Within SG4, NiRhSi4 in P4/mmm is found to have an alloy formation enthalpy from the Fm3̄m parent compounds NiSi₂ and RhSi₂ of -26.46 meV per atom.